With DFT-HSE06, we obtain for Cu2 Mg1 Se1 Si1 Te3 [Cm] a density of 5.026 g/cm³, a mean distance to the nearest neighbour of 2.468 Å, a lattice constant a of 8.528 Å, a lattice constant b of 8.567 Å, a lattice constant c of 7.151 Å and a β of the conventional cell of 125.8 °. With DFT-HSE06, we obtain for strontium pyrophosphate (Sr₂P₂O₇) [C2/m] a density of 3.562 g/cm³, a mean distance to the nearest neighbour of 1.699 Å, a lattice constant a of 7.157 Å, a lattice constant b of 9.635 Å, a lattice constant c of 4.790 Å and a β of the conventional cell of 99.72 °. When Sr2P2O7 (α, Pna21) is measured, the density is 3.65 g/cm³ (X-ray). Calculations on S2 Se2 Te3 Zn7 [C2/m] with DFT-r2SCAN yield a density of 6.173 g/cm³, a mean distance to the nearest neighbour of 2.576 Å, a lattice constant a of 17.30 Å, a lattice constant b of 3.744 Å, a lattice constant c of 9.623 Å and a β of the conventional cell of 113.5 °. With r²SCAN+D3(BJ), we obtain for Hf1 Pt1 S1 Se3 Te2 Zr1 [Cm] a density of 7.239 g/cm³, a mean distance to the nearest neighbour of 2.582 Å, a lattice constant a of 18.98 Å, a lattice constant b of 3.802 Å, a lattice constant c of 6.292 Å and a β of the conventional cell of 91.84 °. Calculations on Fe2 Ni1 Te3 [R3̄c] with DFT-r2SCAN yield a density of 8.763 g/cm³, a mean distance to the nearest neighbour of 2.591 Å, a lattice constant a of 6.757 Å, a lattice constant c of 15.91 Å, a mean distance from Fe to its 8 nearest neighbours of 2.623 Å and a mean distance from Ni to its 8 nearest neighbours of 2.626 Å. With DFT-r2SCAN, we obtain for tungsten trisulfide (WS₃) [Imma] a density of 5.986 g/cm³, a mean distance to the nearest neighbour of 2.320 Å, a lattice constant a of 6.723 Å, a lattice constant b of 8.200 Å, a lattice constant c of 5.637 Å and a mean distance from W to its 6 nearest neighbours of 2.361 Å. With DFT-r2SCAN, we obtain for Pt2 Ta1 [Immm] a density of 20.02 g/cm³, a mean distance to the nearest neighbour of 2.792 Å, a lattice constant a of 2.827 Å, a lattice constant b of 3.928 Å, a lattice constant c of 8.532 Å and a mean distance from the Ta site to its 12 nearest neighbours of 2.812 Å. Calculations on ordered Zr₀.₅Ti₀.₅Ge [P2/m] with DFT-r2SCAN yield a density of 6.687 g/cm³, a mean distance to the nearest neighbour of 2.658 Å, a lattice constant a of 3.105 Å, a lattice constant b of 3.757 Å, a lattice constant c of 6.227 Å and a β of the conventional cell of 103.6 °. With DFT-r2SCAN, we obtain for Au1 Pt1 Ti1 Zn1 [I4̄m2] a density of 13.47 g/cm³, a mean distance to the nearest neighbour of 2.725 Å, a lattice constant a of 4.452 Å, a lattice constant c of 6.288 Å and a mean distance from the Au site to its 12 nearest neighbours of 2.865 Å. With DFT-r2SCAN, we obtain for FeRu3 [C2/m] (remark: not the ground state) a density of 11.22 g/cm³, a mean distance to the nearest neighbour of 2.638 Å, a lattice constant a of 8.823 Å, a lattice constant b of 2.677 Å, a lattice constant c of 4.571 Å and a β of the conventional cell of 100.1 °. Calculations on C1 Mo2 N2 Ti1 [P3m1] with DFT-r2SCAN yield a density of 7.679 g/cm³, a mean distance to the nearest neighbour of 2.151 Å, a lattice constant a of 2.885 Å, a lattice constant c of 8.395 Å and a mean distance from the Mo site to its 6 nearest neighbours of 2.160 Å. With DFT-r2SCAN, we obtain for As1 O1 Se1 [I4/mmm] a density of 5.677 g/cm³, a mean distance to the nearest neighbour of 2.208 Å, a lattice constant a of 3.666 Å, a lattice constant c of 14.79 Å and a mean distance from the As site to its 4 nearest neighbours of 2.149 Å. With DFT-r2SCAN, we obtain for Ag1 Au1 Sn1 [F4̄3m] a density of 10.50 g/cm³, a mean distance to the nearest neighbour of 2.791 Å, a lattice constant a of 6.446 Å and a mean distance from the Ag site to its 4 nearest neighbours of 2.791 Å. With DFT-r2SCAN, we obtain for Co6 Hf1 Sc4 Zr1 [I4/mmm] a density of 7.054 g/cm³, a mean distance to the nearest neighbour of 2.712 Å, a lattice constant a of 4.465 Å, a lattice constant c of 18.97 Å, a mean distance from Zr to its 8 nearest neighbours of 2.705 Å and a mean distance from Hf to its 8 nearest neighbours of 2.705 Å. Calculations on ordered Rb₀.₇₅K₀.₂₅I [Cmmm] with DFT-r2SCAN yield a density of 3.391 g/cm³, a mean distance to the nearest neighbour of 3.635 Å, a lattice constant a of 10.37 Å, a lattice constant b of 14.65 Å, a lattice constant c of 5.179 Å and a mean distance from the K site to its 6 nearest neighbours of 3.607 Å. Calculations on CdSnGe2P4 [I-4] with DFT-r2SCAN yield a density of 4.509 g/cm³, a mean distance to the nearest neighbour of 2.428 Å, a lattice constant a of 6.127 Å, a lattice constant c of 9.815 Å and a mean distance from the Sn site to its 4 nearest neighbours of 2.621 Å.